HSE06 on r2SCAN geometries run on amorphous phase of In-Ga-Zn-O with 4:2:3 cation stoichiometry, Zn atom (neighbours O at 1.95, 1.96, 2.04 and 2.17 Å; nearest metal Zn at 2.84 Å; 1.99 Å from the defect) at an O vacancy (charge +2; the missing O was bonded to 1 In, 1 Ga and 1 Zn; nearest metals Zn at 2.0 Å, Ga at 2.5 Å, In at 2.5 Å, Zn at 3.2 Å and Ga at 3.6 Å) (remark: such values missed their lab check; a learned potential made the glass) finished: ⁶⁷Zn quadrupolar coupling constant C_Q = 33.7 MHz, asymmetry parameter of the nuclear quadrupole interaction = 0.55
RPBE//rev-vdW-DF2 run on atomic N adsorbed on Si-terminated tetragonal MoSi2(112) (remark: the same calculation in rev-vdW-DF2 missed its lab check; the surface itself rearranges) finished: formation energy with NH₃(g) and H₂(g) as reference states = 0.29 eV
r²SCAN run on amorphous phase of In-Ga-Zn-O with 1:2:1 cation stoichiometry, In atom (with a share of the trapped electrons; neighbours O at 2.18, 2.22, 2.32 and 2.38 Å; nearest metal Zn at 2.67 Å; 1.62 Å from the defect) at an O vacancy holding one H (charge -1; as H on metal; the missing O was bonded to 3 Ga; nearest metals In at 1.6 Å, Zn at 1.7 Å, In at 2.6 Å, Ga at 2.7 Å and Zn at 3.9 Å) (remark: such values missed their lab check, which had only other elements; a learned potential made the glass; metals trap two of the electrons, and in HSE06 such forms are almost never as stable as charge +1) finished: ¹¹⁵In quadrupolar coupling constant C_Q = -291 MHz, asymmetry parameter of the nuclear quadrupole interaction = 0.43
HSE06 run on wurtzite ZnO with 4.17% Sr on the cation sublattice, unstressed single-domain crystal, disorder represented by a single Zn₄₆Sr₂O₄₈ quasirandom cell (remark: not checked against measurements) finished: elastic constant C11 = 202 GPa, elastic constant C12 = 116 GPa, elastic constant C13 = 102 GPa, elastic constant C33 = 203 GPa, elastic constant C44 = 41 GPa